the (1 1 0) Na₄H₃F surface (No. 123) (7.1 Å film) was studied in PET-OMat-S (machine-learned potential), where its specific surface energy equals 0.2 J/m2.
Within GGA-PBE, the (0 0 1) face-centered cubic cobalt surface (5.3 Å film) is found to have a specific surface energy of 2.6 J/m2. When Co (Fm-3m) is measured, the mean surface energy is 1.95 J/m² (solid-vapour, near melting point).
the (0001) Ni3Ti-type HfPd₃ surface (11.6 Å film) was studied in PET-OMAD-S (machine-learned potential), where its specific surface energy equals 1.7 J/m2.
the (1 1 0) Pb₄CdTe₅ surface (No. 87) (7.1 Å film) was studied in PET-OMAD-S (machine-learned potential), where its specific surface energy equals 0.3 J/m2.
the (101̄1) Ga₃Ge₂ surface (No. 166) (10.5 Å film) was studied in rev-vdW-DF2 (remark: doubtful: it includes the strain energy of another functional's geometry), where its specific surface energy equals 0.5 J/m2.
the (1 1 0) CoNiAl₂ surface (No. 123) (4.0 Å film) was studied in GGA-PBEsol, where its specific surface energy equals 2.2 J/m2.
the (112̄0) delafossite silver indium oxide surface (9.9 Å film) was studied in LAK (remark: doubtful: it includes the strain energy of another functional's geometry), where its specific surface energy equals 1.1 J/m2.
Within GGA-PBE, the (1 0 0) SrCdSi₃ surface (No. 107) (4.6 Å film) is found to have a specific surface energy of 0.5 J/m2.
Within r²SCAN+SOC, the (1 1 0) LaAg₂ surface (No. 74) (6.0 Å film) (remark: doubtful: it includes the strain energy of another functional's geometry) is found to have a specific surface energy of 1.0 J/m2.
the (1 1 0) rock-salt cesium chloride surface (9.7 Å film) was studied in GGA-PBE (remark: doubtful: it includes the strain energy of another functional's geometry), where its specific surface energy equals 0.2 J/m2.
The (010) surface of Fe5Ni (Cmmm) (18.1 Å film) was studied in GGA-PBE, where its specific surface energy equals 2.5 J/m2.
the (0 1 0) Zr₃CN₂ surface (No. 71) (9.2 Å film) was studied in DFT-LDA (remark: doubtful: it includes the strain energy of another functional's geometry), where its specific surface energy equals 1.9 J/m2.
Within DFT-LDA, the (112̄0) Mg₂AsI surface (No. 160) (6.6 Å film) (remark: doubtful: it includes the strain energy of another functional's geometry) is found to have a specific surface energy of 0.4 J/m2.
Within revPBE+D3, the (11-20) surface of Cd2PCl (R3m) (4.3 Å film) is found to have a specific surface energy of 0.4 J/m2.
Within GGA-PBE, the (11-20) surface of Mo3CrN4 (P-6m2) (5.6 Å film) (remark: doubtful) is found to have a specific surface energy of 2.1 J/m2.
the (112̄0) MgZn₄S₄Se surface (No. 160) (3.9 Å film) was studied in r²SCAN, where its specific surface energy equals 0.4 J/m2.
the (0001) ScCd₃ surface (No. 194) (4.8 Å film) was studied in PET-OMat-S (machine-learned potential), where its specific surface energy equals 0.7 J/m2.
Within r²SCAN, a (1 1 0)-oriented surface of NbO (niobium monoxide) (No. 221) (7.9 Å film) is found to have a specific surface energy of 2.4 J/m2.
Within MS2, the (100) surface of TaNbSb2 (Imm2) (9.2 Å film) (remark: doubtful: it includes the strain energy of another functional's geometry) is found to have a specific surface energy of 2.0 J/m2.
Within MACE-MPA-0 (machine-learned potential), the (112̄0) ordered In₀.₅Al₀.₅N surface (No. 160) (6.7 Å film) is found to have a specific surface energy of 1.3 J/m2.
The (11-20) surface of InAlSb2 (R3m) (4.5 Å film) was studied in MACE-MPA-0 (machine-learned potential), where its specific surface energy equals 0.4 J/m2.
A (1 0 1)-oriented surface of CuO (cupric oxide) (No. 131) (5.0 Å film) was studied in r²SCAN+D3(BJ) (remark: doubtful: it includes the strain energy of another functional's geometry), where its specific surface energy equals 0.9 J/m2.
the (1 0 0) ordered Mg₀.₈Zn₀.₂O surface (No. 12) (8.6 Å film) was studied in r²SCAN+rVV10 (remark: doubtful: it includes the strain energy of another functional's geometry), where its specific surface energy equals 3.5 J/m2.
Within GGA-PBE, the (0 1 0) monoclinic lanthanum borate surface (7.7 Å film) is found to have a specific surface energy of 1.0 J/m2.
the (0 1 0) MgSn₂O₃ surface (No. 11) (4.0 Å film) was studied in PET-OMAD-S (machine-learned potential), where its specific surface energy equals 0.2 J/m2.
A (112̄0)-oriented surface of PdSe (palladium(II) selenide) (No. 194) (7.6 Å film) was studied in DFT-LDA (remark: doubtful: it includes the strain energy of another functional's geometry), where its specific surface energy equals 0.8 J/m2.
The (001) surface of LuAgSe2 (P212121) (6.7 Å film) was studied in r²SCAN, where its specific surface energy equals 0.5 J/m2.
the (0001) hcp copper surface (8.3 Å film) was studied in GGA-PBE (remark: doubtful: it includes the strain energy of another functional's geometry), where its specific surface energy equals 1.3 J/m2. In the lab, Cu (Fm-3m) shows a mean surface energy of 1.725 J/m².
Within GGA-PBEsol, the (1 0 0) MgZn₂SeTe₂ surface (No. 44) (8.5 Å film) is found to have a specific surface energy of 0.3 J/m2.
the (0 0 1) Cr3S4-type FeTi₂S₄ surface (No. 12) (5.3 Å film) was studied in SevenNet-0 (machine-learned potential), where its specific surface energy equals 0.4 J/m2.
Within SevenNet-l3i5 (machine-learned potential), the (010) surface of ZrTiSi2 (Pmc21) (5.2 Å film) is found to have a specific surface energy of 2.0 J/m2.
the (112̄0) SrPbCl₄ surface (No. 166) (10.0 Å film) was studied in r²SCAN+rVV10+SOC (remark: doubtful: it includes the strain energy of another functional's geometry), where its specific surface energy equals 0.3 J/m2.